Calculated properties

With r2SCAN, we obtain for HfSnO4 [P2/c] a theoretical density of 8.27 g/cm^3, an E_compound − E_competing phases of 29 meV atom⁻¹ and a cohesive energy per atom of 6.30 eV atom⁻¹.
With r2SCAN, we obtain for AlCa₄Zn₃ [Pmm2] a theoretical density of 3.01 g/cm^3, an E_compound − E_competing phases of 26 meV atom⁻¹, a cohesive energy per atom of 2.29 eV atom⁻¹ and a total DOS at the Fermi energy of 0.72 per eV per atom.
With r2SCAN, we obtain for Au₄Cu₃ [I4/mmm] a theoretical density of 15.52 g/cm^3, an E_compound − E_competing phases of 22 meV atom⁻¹, a cohesive energy per atom of 3.65 eV atom⁻¹ and a total DOS at the Fermi energy of 0.28 per eV per atom.
Calculations on B₁₆CuO₄₈Sr₇Zr₈ [P1] with PBEsol yield a theoretical density of 4.11 g/cm^3 and an E_compound − E_competing phases of 64 meV atom⁻¹.
With r2SCAN, we obtain for Ge₂Na₂O₇Zr [P1̄] a theoretical density of 4.06 g/cm^3, an E_compound − E_competing phases of -6 meV atom⁻¹ and a cohesive energy per atom of 5.34 eV atom⁻¹.
With r2SCAN+rVV10, we obtain for Tb32ZnPo31 [Pm-3m] a theoretical density of 9.65 g/cm^3, an E_compound − E_competing phases of 54 meV atom⁻¹ and a total DOS at the Fermi energy of 0.57 per eV per atom.
Calculations on Ge₂Pd₅Tb₂ [C2/m] with r2SCAN yield a theoretical density of 10.16 g/cm^3, an E_compound − E_competing phases of 79 meV atom⁻¹ and a total DOS at the Fermi energy of 0.42 per eV per atom.
Calculations on NdO₄Sb [P2₁/c] with HSE06 yield a theoretical density of 6.89 g/cm^3 and an E_compound − E_competing phases of -54 meV atom⁻¹.
With r2SCAN+rVV10, we obtain for Bi₂₄NbSb₇Te₄₈ [P1] a theoretical density of 7.05 g/cm^3, an E_compound − E_competing phases of 66 meV atom⁻¹ and a cohesive energy per atom of 2.78 eV atom⁻¹.
Calculations on SrLaNiO4 [I4mm] with r2SCAN yield a theoretical density of 6.42 g/cm^3, an E_compound − E_competing phases of 10 meV atom⁻¹, a cohesive energy per atom of 5.76 eV atom⁻¹ and a total DOS at the Fermi energy of 0.07 per eV per atom.
With r2SCAN, we obtain for Sr2ErBiO6 [P21/c] a theoretical density of 7.34 g/cm^3 and an E_compound − E_competing phases of -52 meV atom⁻¹.
With r2SCAN+rVV10, we obtain for Cl₃KMg [Pnma] a theoretical density of 2.39 g/cm^3, an E_compound − E_competing phases of 10 meV atom⁻¹ and a cohesive energy per atom of 3.62 eV atom⁻¹. Experiment gives Cl3KMg (Pnma) a density of 2.34 g/cm³ (orthorhombic perovskite, single crystal, direct density measurement).
Calculations on La₈O₃₂TcV₇ [P1] with HSE06 yield a theoretical density of 5.14 g/cm^3 and an E_compound − E_competing phases of 30 meV atom⁻¹.
With r2SCAN, we obtain for BaFGaO₄Sr₂ [I4/mcm] a theoretical density of 5.67 g/cm^3, an E_compound − E_competing phases of -45 meV atom⁻¹ and a cohesive energy per atom of 5.33 eV atom⁻¹.
With r2SCAN, we obtain for CsSbO2 [C2/c] a theoretical density of 4.94 g/cm^3, an E_compound − E_competing phases of -37 meV atom⁻¹ and a cohesive energy per atom of 3.84 eV atom⁻¹.
With optB86b-vdW, we obtain for AsInS₃ [Cmc2₁] a theoretical density of 4.34 g/cm^3 and an E_compound − E_competing phases of 8 meV atom⁻¹.